CsCl-type TlCl, cell parameters taken from TlBr
functional: rSCAN
calculated Eg (direct): 2.729 eV
lab value: unstrained TlCl (CsCl structure, Pm-3m): smallest direct gap 3.41 eV (4.2 K, X6+ to X6-)

tetragonal Hf₃ZrO₈ [#111], (001) biaxial strain, ε = +1.6%
functional: HSE06@PBE
calculated Eg (direct): 6.188 eV

BAlP2 [P-4m2]
functional: HSEsol
calculated Eg (direct): 1.371 eV

K5AuSb2 [R-3m]
functional: DFT-PBEsol
calculated Eg (direct): 0.904 eV